With DFT-LDA, we obtain for Hg2ZnTe3 in #5 (remark: doubtful) a hole effective mass m_h* harmonically averaged over directions of 0.501 m_0.

With GGA-PBE, we obtain for GeSi2 in #8 (+1.6% [010] uniaxial strain) (remark: doubtful: the gap is so narrow that the bands may be inverted) a hole effective mass m_h* harmonically averaged over directions of 0.247 m_0.